Simulation summary

We ran harmonic transition-state theory on r2SCAN+rVV10//rev-vdW-DF2 on the reaction Ni(EtCp)2* → Ni(EtCp)* + (EtCp)* on Ni/Si-terminated NiSi(111) precovered with 2.6 H per nm² (1.54 nm² cell) (remark: the same calculation in rev-vdW-DF2 missed its lab check on clean surfaces' barriers; DFT didn't follow the whole path; may be too fast, as any rise to the separated fragments isn't counted) and found that its log10 of the forward rate constant in s⁻¹ (200 °C) is 0.7, its log10 of the forward rate constant in s⁻¹ (300 °C) is 2.9 and its log10 of the forward rate constant in s⁻¹ (400 °C) is 4.4.
When the reaction Ti(CH3CH(CH3)O)4* → Ti(CH3CH(CH3)O)3(CH3C(CH3)O)* + H* on Si-terminated C54-TiSi2(111) precovered with 7.7 Cl per nm² (1.82 nm² cell) is calculated with harmonic transition-state theory on optB88-vdW//rev-vdW-DF2 (remark: the same calculation in rev-vdW-DF2 missed its lab check on clean surfaces' barriers; the surface itself rearranges; an adsorbed state may be short-lived; the layer rearranges into a higher form than its reference, and a lower one may exist; may include a further rebuilding of the surface; may be too fast, as any rise to the separated fragments isn't counted), the log10 of the forward rate constant in s⁻¹ (200 °C) is -3.1, the log10 of the forward rate constant in s⁻¹ (300 °C) is -0.7 and the log10 of the forward rate constant in s⁻¹ (400 °C) is 0.9.
When the reaction Cu(P(CH3)3)(Cp)* → Cu(P(CH3)3)* + (Cp)* on Al/Cu-terminated θ-CuAl2(101) is calculated with harmonic transition-state theory on rev-vdW-DF2 (remark: this method missed its lab check on barriers; a bond is so stretched that an adsorbate may be little more than its pieces; the saddle has no imaginary mode on a rigid slab), the log10 of the forward rate constant in s⁻¹ (200 °C) is 11.7, the log10 of the forward rate constant in s⁻¹ (300 °C) is 11.8 and the log10 of the forward rate constant in s⁻¹ (400 °C) is 11.9.
When the bond-breaking step H2O* → OH* + hydrogen adatom on rhodium (211) with a preadsorbed CH2CHCH2 density of 2.8 nm⁻² (A = 1.07 nm²) is calculated with harmonic transition-state theory on optB88-vdW//rev-vdW-DF2 (remark: the same calculation in rev-vdW-DF2 missed its lab check on clean surfaces' barriers), the log10 of the forward rate constant in s⁻¹ (200 °C) is 6.3, the log10 of the forward rate constant in s⁻¹ (300 °C) is 7.4, the log10 of the forward rate constant in s⁻¹ (400 °C) is 8.1 and the log10 of the backward rate constant in s⁻¹ (300 °C, per site at unit coverages) is 5.6.
When the reaction Ru(tmm)(CO)3* → Ru(tmm)(CO)2* + CO* on Ru(10-15) precovered with 8.9 CO per nm² (1.69 nm² cell, tmm: trimethylenemethane) is calculated with harmonic transition-state theory on rev-vdW-DF2 (remark: this method missed its lab check on clean surfaces' barriers; an adsorbed state may be short-lived; may be too fast, as any rise to the separated fragments isn't counted), the log10 of the forward rate constant in s⁻¹ (200 °C) is 11.6, the log10 of the forward rate constant in s⁻¹ (300 °C) is 11.8 and the log10 of the forward rate constant in s⁻¹ (400 °C) is 11.9.
When the reaction CH3CH2I* → CH2CH2I* + H* on Ir(111) precovered with 7.8 CO per nm² (1.03 nm² cell) is calculated with harmonic transition-state theory on RPBE//rev-vdW-DF2 (remark: the layer rearranges into a higher form than its reference, and a lower one may exist; the barrier may be too high, as the path starts above the reactants' lowest state; the reactant is unbound in this method, so this means little), the log10 of the forward rate constant in s⁻¹ (200 °C) is -12.7, the log10 of the forward rate constant in s⁻¹ (300 °C) is -8.4 and the log10 of the forward rate constant in s⁻¹ (400 °C) is -5.4.
When the reaction MoH2Cp2* + O* → MoH2(cyclo[CCHCHCHCH])(Cp)* + OH* on Mo(110) precovered with 6.8 O per nm² (1.75 nm² cell) is calculated with harmonic transition-state theory on rev-vdW-DF2 (remark: this method missed its lab check on clean surfaces' barriers; an adsorbate's ring lies on the surface, and has nearly left its metal; may be too fast, as any rise to the separated fragments isn't counted), the log10 of the forward rate constant in s⁻¹ (200 °C, per site at unit coverages) is -2.6, the log10 of the forward rate constant in s⁻¹ (300 °C, per site at unit coverages) is 0.1 and the log10 of the forward rate constant in s⁻¹ (400 °C, per site at unit coverages) is 2.1.
When the decomposition of chemisorbed or physisorbed SiI3OCH(CH3)2 to surface-bound SiI2OCH(CH3)2 and I on Si/Ti-terminated Ti5Si3(0001) is calculated with harmonic transition-state theory on RPBE//rev-vdW-DF2 (remark: the program warned about an electronic state; an adsorbate has partly split; it probably has a faster way to split), the log10 of the forward rate constant in s⁻¹ (200 °C) is 11.6, the log10 of the forward rate constant in s⁻¹ (300 °C) is 11.8 and the log10 of the forward rate constant in s⁻¹ (400 °C) is 11.9.
When the reaction HfHCpCl2* → HfHCpCl* + Cl* on Hf/N-terminated HfN(100) is calculated with harmonic transition-state theory on rev-vdW-DF2 (remark: this method missed its lab check on barriers), the log10 of the forward rate constant in s⁻¹ (200 °C) is 8.9, the log10 of the forward rate constant in s⁻¹ (300 °C) is 9.6, the log10 of the forward rate constant in s⁻¹ (400 °C) is 10.0 and the log10 of the backward rate constant in s⁻¹ (300 °C, per site at unit coverages) is 10.1.
We ran harmonic transition-state theory on optB88-vdW//rev-vdW-DF2 on the elementary step RuCl2(CO)2* → RuCl2(CO)* + CO* on RuAl(110) with mixed Al/Ru termination (remark: the same calculation in rev-vdW-DF2 missed its lab check on barriers; an earlier saddle may be higher) and found that its log10 of the forward rate constant in s⁻¹ (200 °C) is 10.3, its log10 of the forward rate constant in s⁻¹ (300 °C) is 10.8, its log10 of the forward rate constant in s⁻¹ (400 °C) is 11.1 and its log10 of the backward rate constant in s⁻¹ (300 °C, per site at unit coverages) is 8.9.
When SiH3Cl(a) → SiH2Cl(a) + H(a) on Si-terminated t-MoSi2(112) predosed to a coverage of 19.4 Mo atoms/nm² (A = 1.24 nm²) is calculated with harmonic transition-state theory on r2SCAN+rVV10//rev-vdW-DF2 (remark: the same calculation in rev-vdW-DF2 missed its lab check on clean surfaces' barriers; an adsorbed state may be short-lived; it may split as it lands; the path may rise further; only an estimate, as no saddle converged), the log10 of the forward rate constant in s⁻¹ (200 °C) is 10.1, the log10 of the forward rate constant in s⁻¹ (300 °C) is 10.6 and the log10 of the forward rate constant in s⁻¹ (400 °C) is 10.9.
We ran harmonic transition-state theory on rev-vdW-DF2 on the reaction AlH(CH3)2Cl* → AlH(CH3)2* + Cl* on Al/Cu-terminated η2-CuAl(001) (axes b < c < a) (remark: this method missed its lab check on barriers) and found that its log10 of the forward rate constant in s⁻¹ (200 °C) is 8.9, its log10 of the forward rate constant in s⁻¹ (300 °C) is 9.3, its log10 of the forward rate constant in s⁻¹ (400 °C) is 9.6 and its log10 of the backward rate constant in s⁻¹ (300 °C, per site at unit coverages) is 9.5.
When the surface reaction H2O2_ads → OOH_ads + H_ads on single-crystal Pt(111) is calculated with harmonic transition-state theory on optB88-vdW//rev-vdW-DF2 (remark: the same calculation in rev-vdW-DF2 missed its lab check on barriers), the log10 of the forward rate constant in s⁻¹ (200 °C) is 7.2, the log10 of the forward rate constant in s⁻¹ (300 °C) is 8.0, the log10 of the forward rate constant in s⁻¹ (400 °C) is 8.6, the log10 of the backward rate constant in s⁻¹ (300 °C, per site at unit coverages) is 9.7 and the log10 of the reaction probability per collision from the gas (300 °C) is -3.2.
When the fragmentation of adsorbed Al(C2H5)3Cl into Al(C2H5)2Cl and C2H5 adspecies on Al-terminated NiAl(100) is calculated with harmonic transition-state theory on optB88-vdW//rev-vdW-DF2 (remark: the same calculation in rev-vdW-DF2 missed its lab check on barriers), the log10 of the forward rate constant in s⁻¹ (200 °C) is 9.3, the log10 of the forward rate constant in s⁻¹ (300 °C) is 9.9, the log10 of the forward rate constant in s⁻¹ (400 °C) is 10.3 and the log10 of the backward rate constant in s⁻¹ (300 °C, per site at unit coverages) is 1.8.
We ran harmonic transition-state theory on rev-vdW-DF2 on the MoCl4* + SiI3* → MoCl3* + SiClI3* step on the (110) surface of Mo5Si3 with Si termination (remark: this method missed its lab check on barriers; a bond is so stretched that an adsorbate may be little more than its pieces; close to its periodic image, so may depend on the cell's size; the barrier may be far too high, as the path may not begin at the reactant's lowest pose; the path may not begin at the reactant's pose; only an estimate, as no saddle converged; further bonds break past the saddle) and found that its log10 of the forward rate constant in s⁻¹ (200 °C, per site at unit coverages) is -10.8, its log10 of the forward rate constant in s⁻¹ (300 °C, per site at unit coverages) is -6.4 and its log10 of the forward rate constant in s⁻¹ (400 °C, per site at unit coverages) is -3.4.
We ran harmonic transition-state theory on RPBE//rev-vdW-DF2 on the reaction Ni(CH3CH(CH2)CH3)Cl* → NiCl* + CH3CH(CH2)CH3* on Al-terminated Ni2Al3(10-11) and found that its log10 of the forward rate constant in s⁻¹ (200 °C) is 10.8, its log10 of the forward rate constant in s⁻¹ (300 °C) is 11.1, its log10 of the forward rate constant in s⁻¹ (400 °C) is 11.4 and its log10 of the backward rate constant in s⁻¹ (300 °C, per site at unit coverages) is 7.5.
When Br loss from HfBr2* to give HfBr* and Br* on the Si-terminated (210) facet of HfSi (axis convention b < c < a) is calculated with harmonic transition-state theory on rev-vdW-DF2 (remark: this method missed its lab check on barriers), the log10 of the forward rate constant in s⁻¹ (200 °C) is 1.2, the log10 of the forward rate constant in s⁻¹ (300 °C) is 3.2, the log10 of the forward rate constant in s⁻¹ (400 °C) is 4.6 and the log10 of the backward rate constant in s⁻¹ (300 °C, per site at unit coverages) is 11.9.
We ran harmonic transition-state theory on rev-vdW-DF2 on the reaction acac* + H2O2* → Hacac* + OOH* on Ni(111) (Hacac: acetylacetone (enol), acac: acetylacetonate) (remark: this method missed its lab check on barriers; only an estimate, as no saddle converged; a reactant or product has no intact minimum) and found that its log10 of the forward rate constant in s⁻¹ (200 °C, per site at unit coverages) is 8.2, its log10 of the forward rate constant in s⁻¹ (300 °C, per site at unit coverages) is 8.8 and its log10 of the forward rate constant in s⁻¹ (400 °C, per site at unit coverages) is 9.1.
When Al(CH3)F(ads) → AlF(ads) + CH3(ads) on Al-terminated ZrAl3-type ZrAl3(110) is calculated with harmonic transition-state theory on rev-vdW-DF2 (remark: this method missed its lab check on barriers), the log10 of the forward rate constant in s⁻¹ (200 °C) is 7.1, the log10 of the forward rate constant in s⁻¹ (300 °C) is 8.0, the log10 of the forward rate constant in s⁻¹ (400 °C) is 8.7 and the log10 of the backward rate constant in s⁻¹ (300 °C, per site at unit coverages) is 12.6.
We ran harmonic transition-state theory on optB88-vdW//rev-vdW-DF2 on the reaction AlI3* → AlI2* + I* on Al-terminated γ-TiAl(110) precovered with 8.8 CH3 per nm² (A = 1.37 nm²) (remark: the same calculation in rev-vdW-DF2 missed its lab check on clean surfaces' barriers; the surface itself rearranges; an adsorbed state may be short-lived; it may split as it lands; the layer has a lower arrangement that the search missed; the barrier may be too high, as the path starts above the reactants' lowest state; the saddle has no imaginary mode on a rigid slab; the search may have missed a lower arrangement of the layer; may include a further rebuilding of the surface; the layer is metastable; may be too fast, as any rise to the separated fragments isn't counted) and found that its log10 of the forward rate constant in s⁻¹ (200 °C) is 3.2, its log10 of the forward rate constant in s⁻¹ (300 °C) is 4.7 and its log10 of the forward rate constant in s⁻¹ (400 °C) is 5.7.
When the splitting of SiI2N(CH3)2* into N(CH3)2* and SiI2* on the scandium/silicon-terminated (010) face of ScSi (c the shortest axis, b the longest) is calculated with harmonic transition-state theory on r2SCAN+rVV10//rev-vdW-DF2 (remark: the same calculation in rev-vdW-DF2 missed its lab check on barriers; a reactant or product has no intact minimum; further bonds break past the saddle), the log10 of the forward rate constant in s⁻¹ (200 °C) is 4.9, the log10 of the forward rate constant in s⁻¹ (300 °C) is 6.4 and the log10 of the forward rate constant in s⁻¹ (400 °C) is 7.5.
We ran harmonic transition-state theory on r2SCAN+rVV10//rev-vdW-DF2 on H* + Ti(CH3)Cl3* → HCl* + Ti(CH3)Cl2* on Al-terminated Al3Ti(110) (remark: the same calculation in rev-vdW-DF2 missed its lab check on barriers; may include the slab's own magnetism; DFT didn't follow the whole path) and found that its log10 of the forward rate constant in s⁻¹ (200 °C, per site at unit coverages) is -6.2, its log10 of the forward rate constant in s⁻¹ (300 °C, per site at unit coverages) is -2.7, its log10 of the forward rate constant in s⁻¹ (400 °C, per site at unit coverages) is -0.2 and its log10 of the backward rate constant in s⁻¹ (300 °C, per site at unit coverages) is 9.8.
When PtF6(ads) → PtF5(ads) + F(ads) on Si-terminated PtSi(011), axes b < a < c, at an H precoverage of 2.5 nm⁻² (A = 1.58 nm²) is calculated with harmonic transition-state theory on rev-vdW-DF2 (remark: this method missed its lab check on clean surfaces' barriers; it may split as it lands; may be too fast, as any rise to the separated fragments isn't counted; further bonds break past the saddle), the log10 of the forward rate constant in s⁻¹ (200 °C) is 12.4, the log10 of the forward rate constant in s⁻¹ (300 °C) is 12.5 and the log10 of the forward rate constant in s⁻¹ (400 °C) is 12.6.
We ran harmonic transition-state theory on rev-vdW-DF2 on SiH3CH3(ads) → SiH2CH3(ads) + H(ads) on CoSi2(111) (Si termination, Si precoverage 16.1 nm⁻²) (A = 1.12 nm²) (remark: this method missed its lab check on clean surfaces' barriers) and found that its log10 of the forward rate constant in s⁻¹ (200 °C) is 6.0, its log10 of the forward rate constant in s⁻¹ (300 °C) is 7.0, its log10 of the forward rate constant in s⁻¹ (400 °C) is 7.7, its log10 of the backward rate constant in s⁻¹ (300 °C, per site at unit coverages) is 0.1 and its log10 of the reaction probability per collision from the gas (300 °C) is -5.6.